Computed values

r2SCAN on r2SCAN+rVV10 geometries predicts that a free-standing (111) film of 6 cation layers cut from polar orthorhombic (Pca21) Hf0.5Zr0.5O2 (polar axis c, Hf and Zr in alternate planes, with 1 × (OH⁻ added on the positive face and H⁺ added on the negative face), doped with 2 Y for Hf and 1 O vacancy per 45 Å² cell, dopants in the outermost cation layer at the polarization's negative face) (remark: the same calculation in r2SCAN+rVV10 missed its lab check; includes a lasting rearrangement of the host; the doped film is only metastable with the dopants in the middle) has a segregation energy relative to the middle of the film (negative = favorable) of -0.802 eV per Y.